Simulation summary

Formula	Space group	System	Theory	Remark	Magnetic moment per atom [μB per atom]
Np2Se5	P42/nmc	-	optB86b-vdW+SOC	doubtful: the k-mesh, or the interpolation on it, may be too coarse	0.79
MnPtS2O8	C2/m	-	PBEsol	doubtful	0.58
manganese aluminum silicide MnAlSi	No. 62	(010) face, 7.6 Å film	r2SCAN	doubtful	0.36
Ba2CaFe2O9Ru	No. 164	-	r²SCAN+SOC	-	0.78
Cr-Ni compound CrNi5	No. 189	-	LDA	-	0.00
scandium iron silicide ScFeSi	No. 139	(100) face, 5.8 Å film	HISS	-	0.62
RhCo2Ir6	Immm	-	PBEsol	doubtful	0.13
Ru-Co-Al compound RuCoAl	No. 63	(001) face, 8.5 Å film	PBEsol	-	0.70
europium platinum germanide EuPtGe	No. 198	(001) face, 6.5 Å film	HISS	-	2.42
Pd-Ni compound PdNi	-	film, in (11-20) orientation,, about 8 Å thick, with Fe for the outermost Pd	HSE03	-	1.15
Fe (iron)	-	film, in (0001) orientation,, about 8 Å thick, with In for the outermost Fe	PBEsol	doubtful	0.45
Eu-In compound EuIn4	No. 12	(110) face, 8.8 Å film	r2SCAN	-	1.47